Relaxed structures from a DFT study of Mo on In's site in InAl3P4 (P-43m)

They can include metastable forms and reference structures, such as a clean host or a free molecule. Learned potentials proposed many of the starting structures, and made any amorphous part.

A periodic cell (Al18In5MoP24, charge -1), relaxed in DD-RSH-CAM:
48
Lattice="-5.5794 -5.5794 5.5794 -5.5794 5.5794 5.5794 -5.5794 0 -11.1589" pbc="T T T"
Al -8.341 -0.008 -8.394
P -7.046 1.475 -7.041
Al -8.399 -2.813 -5.579
In -5.583 0.004 -5.597
Al -8.399 2.82 -5.602
P -9.786 -4.209 -4.22
P -7.043 -1.461 -4.135
P -9.704 1.463 -4.128
Al -11.147 -2.82 -2.83
Al -5.584 -2.789 -2.793
Al -8.375 0 -2.801
Al -2.758 0.019 -2.76
Al -11.178 2.822 -2.824
P -7.046 -4.131 -1.467
P -9.705 -1.468 -1.47
P -4.115 -1.465 -1.468
P -7.034 1.45 -1.457
P -12.617 1.473 -1.475
P -9.695 4.121 -1.467
P -15.363 -1.36 -1.373
Al -8.368 -2.793 -0.003
In -11.171 0 -0.018
In -5.557 0 0.008
Al -8.366 2.797 -0.001
P -1.375 -1.364 1.369
P -9.693 -4.131 1.46
P -12.618 -1.46 1.459
P -7.03 -1.463 1.459
P -9.701 1.45 1.453
P -4.118 1.474 1.47
P -7.039 4.126 1.462
Al -11.154 -2.788 2.786
Al -5.59 -2.815 2.822
Al -13.979 0.017 2.754
Al -8.361 -0.001 2.796
Al -5.558 2.823 2.819
P -9.691 -1.465 4.128
P -4.111 -1.453 4.108
P -7.035 1.466 4.122
P -6.948 -4.21 4.213
Mo -5.58 -5.577 5.579
Al -8.333 -2.815 5.571
In -11.152 0.004 5.585
In -5.577 -0.005 5.573
Al -8.341 2.817 5.6
P -7.042 -1.452 7.043
P -9.694 1.472 7.038
Al -8.392 -0.008 8.387

A periodic cell (Al18In5MoP24, charge +3), relaxed in DD-RSH-CAM:
48
Lattice="-5.5794 -5.5794 5.5794 -5.5794 5.5794 5.5794 -5.5794 0 -11.1589" pbc="T T T"
P -6.905 -1.318 -9.83
Al -8.389 0.099 -8.34
P -7.052 1.487 -6.993
Al -8.331 -2.762 -5.656
Mo -11.16 -5.55 -5.576
In -5.591 -0.006 -5.538
Al -8.355 2.792 -5.488
P -9.823 -4.22 -4.237
P -7.057 -1.494 -4.121
P -9.695 1.433 -4.12
Al -11.229 -2.761 -2.756
Al -2.82 -0.065 -2.811
Al -8.356 -0.025 -2.781
Al -11.061 2.789 -2.777
Al -5.58 2.764 -2.776
P -7.048 -4.129 -1.491
P -9.679 -1.505 -1.483
P -4.158 -1.446 -1.453
P -7.044 1.442 -1.453
P -12.584 1.486 -1.49
P -9.702 4.149 -1.435
Al -8.368 -2.833 -0.002
In -11.116 -0.008 -0.038
In -5.615 -0.009 0.026
Al -8.366 2.774 -0.002
P -12.575 -1.441 1.446
P -9.691 1.442 1.446
P -7.032 4.153 1.427
P -9.688 -4.13 1.485
P -7.053 -1.504 1.474
P -4.156 1.487 1.485
Al -5.508 -2.763 2.749
Al -13.915 -0.065 2.803
Al -8.379 -0.025 2.773
Al -11.158 2.763 2.767
Al -5.675 2.791 2.769
P -9.676 -1.497 4.111
P -4.099 -1.44 4.095
P -7.04 1.433 4.112
P -6.914 -4.225 4.238
In -11.14 -0.007 5.527
Al -8.38 2.788 5.483
In -5.575 0.01 5.573
Al -8.404 -2.761 5.652
P -9.686 1.483 6.993
P -7.054 -1.432 7.055
Al -8.345 0.098 8.333
P -9.841 -1.313 9.829

A periodic cell (Al18In5MoP24, charge -3), relaxed in DD-RSH-CAM with forces of up to 0.11 eV/Å left:
48
Lattice="-5.5794 -5.5794 5.5794 -5.5794 5.5794 5.5794 -5.5794 0 -11.1589" pbc="T T T"
P -9.681 -1.444 -7.033
P -7.034 1.473 -7.038
Al -8.423 -2.85 -5.569
In -11.149 0.018 -5.58
In -5.562 0.014 -5.579
Al -8.389 2.822 -5.611
Mo -11.157 5.503 -5.57
P -9.79 -4.253 -4.246
P -7.054 -1.448 -4.15
P -12.609 -1.44 -4.114
P -9.682 1.475 -4.112
Al -11.141 -2.863 -2.876
Al -5.591 -2.74 -2.787
Al -13.955 0.028 -2.756
Al -8.358 0.006 -2.783
Al -11.181 2.829 -2.833
Al -2.759 0.04 -2.732
P -7.041 -4.099 -1.455
P -9.721 -1.468 -1.486
P -12.592 1.479 -1.46
P -7.02 1.489 -1.459
P -9.691 4.135 -1.478
P -4.113 -1.458 -1.444
P -15.303 -1.333 -1.393
Al -8.355 -2.724 0.002
In -11.138 0.007 -0.005
In -5.572 0.006 0.013
Al -8.358 2.837 0.003
P -1.419 -1.34 1.408
P -9.671 -4.093 1.461
P -12.605 -1.452 1.453
P -6.991 -1.468 1.493
P -9.69 1.49 1.47
P -4.131 1.486 1.475
P -7.035 4.14 1.488
Al -13.961 0.038 2.746
Al -11.129 -2.739 2.79
Al -8.354 0.002 2.792
Al -2.767 0.028 2.764
Al -5.544 2.837 2.85
Al -5.574 -2.859 2.891
P -7.048 1.481 4.129
P -9.66 -1.455 4.152
P -6.93 -4.248 4.256
Al -8.293 -2.844 5.581
In -11.151 0.003 5.583
Al -8.338 2.822 5.629
P -9.695 1.468 7.052

A periodic cell (Al18In5MoP24, charge -3, net moment 4 μB), relaxed in DD-RSH-CAM:
48
Lattice="-5.5794 -5.5794 5.5794 -5.5794 5.5794 5.5794 -5.5794 0 -11.1589" pbc="T T T"
P -7.022 -1.42 -9.703
Al -8.337 0.008 -8.395
P -9.687 -1.445 -7.036
P -7.027 1.463 -7.035
Al -8.411 -2.825 -5.563
In -11.146 0.009 -5.579
In -5.56 0.008 -5.584
Al -8.393 2.819 -5.613
Mo -11.156 5.546 -5.569
P -9.723 -4.15 -4.147
P -12.606 -1.44 -4.117
P -7.032 -1.446 -4.136
P -9.69 1.475 -4.117
Al -11.141 -2.827 -2.838
Al -5.575 -2.747 -2.778
Al -13.961 0.006 -2.754
Al -8.358 0.005 -2.788
Al -2.748 0.035 -2.755
Al -11.185 2.819 -2.821
P -9.705 -1.449 -1.463
P -4.093 -1.449 -1.45
P -7.023 1.478 -1.455
P -9.693 4.127 -1.47
P -7.028 -4.105 -1.447
P -15.277 -1.415 -1.443
P -12.606 1.466 -1.444
Al -8.356 -2.74 0.006
In -11.153 -0.001 0.007
In -5.563 0 -0.002
Al -8.36 2.828 0.005
P -9.688 -4.103 1.457
P -12.623 -1.445 1.46
P -7.008 -1.444 1.474
P -9.695 1.475 1.464
P -4.117 1.469 1.458
P -7.028 4.13 1.478
Al -5.577 -2.828 2.848
Al -11.145 -2.746 2.785
Al -13.969 0.036 2.766
Al -8.359 0.003 2.799
Al -5.537 2.824 2.836
P -9.685 -1.45 4.143
P -7.033 1.476 4.132
P -6.997 -4.149 4.158
Al -8.307 -2.823 5.575
In -11.156 0.004 5.59
Al -8.329 2.818 5.626
P -9.695 1.46 7.048

A periodic cell (Al18In5MoP24, charge -2, net moment 1 μB), relaxed in DD-RSH-CAM:
48
Lattice="-5.5794 -5.5794 5.5794 -5.5794 5.5794 5.5794 -5.5794 0 -11.1589" pbc="T T T"
P -7.044 1.468 -7.046
Al -8.424 -2.843 -5.578
In -5.581 0.007 -5.594
Al -8.395 2.821 -5.617
P -9.795 -4.238 -4.236
P -7.057 -1.46 -4.149
P -9.699 1.471 -4.127
Al -11.146 -2.848 -2.862
Al -5.595 -2.769 -2.793
Al -13.969 0.001 -2.765
Al -8.372 0.005 -2.8
Al -11.188 2.825 -2.829
Al -2.758 0.031 -2.749
P -7.049 -4.119 -1.463
P -9.714 -1.47 -1.485
P -4.118 -1.464 -1.462
P -12.609 1.469 -1.47
P -7.027 1.466 -1.462
P -9.696 4.126 -1.474
P -15.333 -1.351 -1.395
Al -8.366 -2.762 -0.002
In -11.16 -0.001 -0.018
In -5.566 0 0.009
Al -8.367 2.809 -0.004
P -1.404 -1.355 1.39
P -9.687 -4.118 1.455
P -12.615 -1.46 1.454
P -7.015 -1.468 1.477
P -9.704 1.467 1.457
P -4.127 1.474 1.469
P -7.043 4.128 1.467
Al -13.977 0.029 2.744
Al -11.142 -2.768 2.784
Al -8.361 0.003 2.793
Al -2.767 0 2.758
Al -5.552 2.829 2.827
Al -5.586 -2.849 2.856
P -9.677 -1.463 4.139
P -4.113 -1.452 4.114
P -7.044 1.474 4.124
P -6.94 -4.237 4.23
Al -8.311 -2.841 5.571
In -11.154 0.002 5.582
In -5.578 -0.003 5.573
Al -8.344 2.82 5.615
Mo -5.58 5.531 5.578
P -7.04 -1.449 7.039
P -9.697 1.463 7.039

A periodic cell (Al18In5MoP24, charge -2, net moment 5 μB), relaxed in DD-RSH-CAM:
48
Lattice="-5.5794 -5.5794 5.5794 -5.5794 5.5794 5.5794 -5.5794 0 -11.1589" pbc="T T T"
P -7.035 1.456 -7.049
Al -8.408 -2.818 -5.567
In -5.574 0.008 -5.602
Al -8.397 2.811 -5.618
P -9.725 -4.138 -4.148
P -7.031 -1.45 -4.138
P -9.704 1.464 -4.131
Al -11.146 -2.819 -2.833
Al -5.583 -2.777 -2.786
Al -13.982 -0.023 -2.753
Al -8.376 0.003 -2.804
Al -2.748 0.03 -2.757
Al -11.191 2.811 -2.823
P -7.039 -4.124 -1.455
P -9.709 -1.451 -1.46
P -4.105 -1.46 -1.462
P -12.622 1.458 -1.455
P -7.034 1.458 -1.462
P -9.698 4.117 -1.472
Al -8.367 -2.774 -0.001
In -11.174 0.001 -0.005
In -5.559 0.002 -0.006
Mo 0 0 -0.002
Al -8.368 2.8 -0.002
P -4.115 1.459 1.45
P -9.698 -4.123 1.451
P -12.629 -1.457 1.455
P -7.023 -1.447 1.454
P -9.704 1.457 1.457
P -7.037 4.119 1.464
Al -2.754 -0.023 2.747
Al -11.156 -2.778 2.779
Al -5.589 -2.82 2.826
Al -13.987 0.03 2.75
Al -8.36 0.004 2.798
Al -5.547 2.812 2.817
P -7.01 -4.138 4.141
P -9.703 -1.453 4.129
P -4.111 -1.452 4.11
P -7.033 1.464 4.126
P -4.147 4.142 4.144
Al -8.326 -2.818 5.562
In -11.159 0.007 5.592
In -5.576 -0.018 5.574
Al -8.339 2.811 5.614
P -7.043 -1.449 7.04
P -9.701 1.454 7.044
P -7.009 4.143 7.009

A periodic cell (Al18In5MoP24, charge -1, net moment 2 μB), relaxed in DD-RSH-CAM:
48
Lattice="-5.5794 -5.5794 5.5794 -5.5794 5.5794 5.5794 -5.5794 0 -11.1589" pbc="T T T"
P -7.038 1.464 -7.043
Al -8.395 -2.823 -5.591
In -5.573 0.008 -5.589
Al -8.379 2.821 -5.609
Mo -11.152 5.52 -5.58
P -9.769 -4.214 -4.233
P -7.05 -1.457 -4.147
P -9.7 1.476 -4.133
Al -11.151 -2.839 -2.848
Al -5.595 -2.78 -2.799
Al -13.947 0.01 -2.786
Al -8.371 0.009 -2.805
Al -11.176 2.834 -2.827
Al -2.765 0.011 -2.747
P -7.056 -4.123 -1.475
P -9.703 -1.473 -1.49
P -4.131 -1.463 -1.459
P -12.597 1.471 -1.477
P -7.028 1.459 -1.458
P -9.694 4.128 -1.47
P -15.296 -1.36 -1.423
Al -8.367 -2.776 -0.003
In -11.154 -0.004 -0.026
In -5.573 -0.001 0.019
Al -8.367 2.799 -0.004
P -1.438 -1.361 1.411
P -9.68 -4.123 1.466
P -12.605 -1.46 1.452
P -7.026 -1.472 1.48
P -9.703 1.46 1.453
P -4.135 1.477 1.477
P -7.045 4.129 1.466
Al -13.974 0.01 2.743
Al -11.142 -2.78 2.79
Al -5.581 -2.838 2.842
Al -8.363 0.006 2.797
Al -2.785 0.005 2.776
Al -5.569 2.831 2.825
P -9.683 -1.461 4.138
P -4.117 -1.449 4.116
P -7.047 1.478 4.133
P -6.958 -4.219 4.225
Al -8.337 -2.827 5.581
In -11.165 0.002 5.576
In -5.58 -0.003 5.574
Al -8.365 2.823 5.612
P -7.037 -1.451 7.035
P -9.706 1.456 7.036

A periodic cell (Al18In5MoP24, charge -1, net moment 4 μB), relaxed in DD-RSH-CAM with forces of up to 0.12 eV/Å left:
48
Lattice="-5.5794 -5.5794 5.5794 -5.5794 5.5794 5.5794 -5.5794 0 -11.1589" pbc="T T T"
P -7.071 1.473 -7.033
Al -8.395 -2.85 -5.578
In -5.604 0.002 -5.604
Al -8.394 2.855 -5.6
Mo -11.153 5.574 -5.579
P -9.697 -4.213 -4.121
P -7.056 -1.468 -4.145
P -9.706 1.487 -4.134
Al -11.149 -2.847 -2.823
Al -5.6 -2.786 -2.787
Al -13.917 -0.001 -2.814
Al -8.375 0.01 -2.812
Al -2.801 0.005 -2.807
Al -11.175 2.85 -2.822
P -9.705 -1.464 -1.486
P -4.131 -1.455 -1.474
P -12.587 1.462 -1.477
P -7.03 1.458 -1.47
P -9.694 4.122 -1.453
P -7.024 -4.125 -1.428
Al -8.37 -2.773 -0.001
In -11.148 -0.002 -0.012
In -5.578 -0.004 0.007
Al -8.367 2.784 -0.004
P -9.715 -4.127 1.426
P -7.046 4.123 1.448
P -7.026 -1.466 1.478
P -12.605 -1.448 1.464
P -1.458 -1.352 1.453
P -9.701 1.463 1.467
P -4.146 1.467 1.475
Al -11.141 -2.784 2.779
Al -5.582 -2.849 2.816
Al -13.935 0.005 2.804
Al -8.359 0.006 2.803
Al -2.818 -0.004 2.805
Al -5.566 2.85 2.816
P -7.028 -4.224 4.119
P -9.676 -1.474 4.136
P -4.139 -1.478 4.14
P -7.037 1.489 4.127
Al -8.335 -2.853 5.572
In -11.134 -0.005 5.591
In -5.581 0.006 5.574
Al -8.346 2.853 5.596
P -7.016 -1.478 7.016
P -9.671 1.466 7.021
P -9.701 -1.351 9.693

A periodic cell (Al18In5MoP24, net moment 1 μB), relaxed in DD-RSH-CAM:
48
Lattice="-5.5794 -5.5794 5.5794 -5.5794 5.5794 5.5794 -5.5794 0 -11.1589" pbc="T T T"
Al -8.337 0.014 -8.398
P -7.032 1.465 -7.038
P -9.779 4.202 -6.954
Al -8.374 -2.799 -5.605
In -5.566 0.002 -5.584
Al -8.379 2.805 -5.589
P -9.776 -4.194 -4.227
P -7.038 -1.466 -4.143
P -9.692 1.453 -4.133
Al -11.163 -2.809 -2.823
Al -8.361 -0.007 -2.803
Al -2.758 -0.008 -2.769
Al -11.143 2.812 -2.824
P -7.051 -4.13 -1.489
P -9.695 -1.478 -1.485
P -4.121 -1.465 -1.469
P -7.026 1.446 -1.461
P -12.604 1.475 -1.488
P -9.691 4.124 -1.469
Al -8.363 -2.8 -0.011
In -11.155 -0.005 -0.033
In -5.564 -0.005 0.009
Al -8.359 2.79 -0.01
P -12.603 -1.462 1.445
P -9.695 1.448 1.44
P -7.03 4.127 1.448
P -9.675 -4.131 1.469
P -7.028 -1.477 1.459
P -4.121 1.478 1.469
Al -13.966 -0.009 2.748
Al -11.147 -2.794 2.785
Al -5.562 -2.807 2.799
Al -8.362 -0.007 2.78
Al -11.159 2.784 2.771
Al -5.583 2.813 2.807
P -9.682 -1.469 4.12
P -4.097 -1.446 4.093
P -7.037 1.454 4.114
P -6.949 -4.192 4.205
Mo -5.576 -5.571 5.571
Al -8.347 -2.8 5.584
In -11.155 0.001 5.558
In -5.571 -0.004 5.566
Al -8.348 2.806 5.571
P -6.948 4.2 6.938
P -7.045 -1.442 7.044
P -9.694 1.463 7.019
Al -8.387 0.014 8.377
